Calculations on a vacuum-separated Hf0.5Zr0.5O2 (001) slab containing 5 cation layers and constructed from the monoclinic structure (space group P21/c) (alternating Hf and Zr planes, bare surfaces) with r2SCAN+rVV10 (remark: not checked against measurements) yield a tensile (+) or compressive (−) surface stress along the cell's 5.11 Å axis of 2.92 N/m, a transverse surface stress (90° to the 5.11 Å cell axis, tensile > 0) of 4.24 N/m and a magnitude of the surface shear stress along the 5.11 Å cell edge of 0.15 N/m.
With HSE06-D3(BJ)//r2SCAN+rVV10 with a ωB97M-V cluster correction, we obtain for the reaction BH3(g) → BH2* + H* (dissociative adsorption) at two bonded surface atoms (bare Ge and bare Ge) on otherwise hydrogen-covered silicon (110) surface (1.25 nm² supercell) (remark: r2SCAN+rVV10 missed its lab check on barriers) an activation barrier from the adsorbed state of 0.01 eV, a transition-state energy relative to the separated reactants of -1.11 eV and an activation energy of the reverse reaction of 0.38 eV.
With HSE06 ΔSCF on r2SCAN+rVV10 geometries, we obtain for a surface Si atom (bonded to 3 Si, and to O of the adsorbate; 0.4 Å below the adsorbate-free surface's top heavy atom) beside reacted W(CO)6 (split into C5O5W (on Si) and CO (on Si)) on bare Si(100) p(2×2) surface with tilted dimers (surface concentration Γ = 0.85 nm⁻²) (remark: its lab check passed, but had no case like this; other products may be lower) a Si 2p3/2 core-level binding energy (CLBE, from the surface's pre-adsorption vacuum level, aligned to one measured peak) of 105.31 eV and a Si 2p3/2 binding energy shift relative to the substrate peak of 1.02 eV.
With r2SCAN+rVV10, we obtain for O in place of N at the 180° domain wall on (10-10) in wurtzite GaN (the zigzag inversion boundary IDB*, charge +1, one defect per 99 Å² of wall, wall moving held flat) (remark: not checked against measurements) a total barrier to moving the same area of domain wall with no defect present of 3.439 eV.
With PBEsol ΔSCF on r2SCAN+rVV10 geometries, we obtain for an N atom (in C11H24N3Zr; bonded to 2 C and Zr; N-C 1.44 to 1.45 Å, N-Zr 2.04 Å) of reacted ZrCp(NMe2)3 (turned into C11H24N3Zr (with H from the slab, on O)) on OH-terminated amorphous SiO2 (4.1 OH nm⁻²) (surface concentration Γ = 0.69 nm⁻²) (remark: not checked against measurements; one small patch, and a learned potential made the glass; the surface is metastable, as it has a lower form; other products may be lower) a nitrogen 1s binding energy minus that of nitrogen bonded to 2 carbon atoms and one zirconium atom in gaseous ZrCp(NMe2)3 of 0.38 eV.
With GGA-PBEsol, we obtain for the (111)[1-10] symmetric tilt grain boundary in rutile TiO2 (remark: not checked against measurements; may depend on the cell's size) a GBE (grain boundary energy) of 0.618 J/m^2.
With scalar-relativistic CCSD(T), we obtain for an isolated pair of neutral Cr and Y atoms (lowest electronic state found, relative to the separate atoms) (remark: not checked against measurements; less sure, as one determinant describes the pair poorly) an E_int at R = 1.6 Å of 5.396 eV.
Calculations on pyridine adsorbed on bare α-Al2O3(0001) (molecular adsorbate, areal density 0.73 nm⁻²) with RPA+rSE@PBEsol//r2SCAN+rVV10 yield an E_slab+ads − E_slab − E_ads,free of -2.00 eV.
With r2SCAN+rVV10//rev-vdW-DF2, we obtain for SiH3CH2CHCH2 adsorbed on Si-terminated IrSi(011) (axes b < a < c) (remark: the same calculation in rev-vdW-DF2 missed its lab check on binding energies; a pose with a barely broken bond is lower; some starts fell apart, so it may be short-lived) a ΔG of adsorption at 200 °C and a pressure of 10 Pa, harmonic adsorbate model of -0.10 eV, a ΔG of adsorption at 300 °C and a pressure of 10 Pa, harmonic adsorbate model of 0.18 eV and a ΔG of adsorption at 400 °C and a pressure of 10 Pa, harmonic adsorbate model of 0.46 eV.
With r2SCAN+rVV10 with HSE06 band edges, we obtain for Sb(Te) in rhombohedral GeTe (atoms exchanged with reservoirs of the pure elements) (remark: not checked against measurements) a defect formation energy at mid-gap of 0.32 eV and a thermodynamically stable charge state at EF = E_VBM + Eg/2 of -1 e.
Calculations on wurtzite-structure AlN with 16.7% of its cation sites occupied by In ((0001) film, biaxial strain ε = +1%, one Al40In8N48 quasirandom cell, lowest-lying unconstrained +P to −P path found, 48 f.u.) with r2SCAN+rVV10 (remark: not checked against measurements) yield a ferroelectric switching barrier of 92.3 meV per formula unit.
With optB88-vdW//rev-vdW-DF2, we obtain for the reaction Al(C2H5)I* → AlI* + C2H5* on Al/Sc-terminated Al3Sc(111) (remark: this method puts whole depositions too far uphill) a ΔEr (each adsorbed species calculated separately) of 0.39 eV.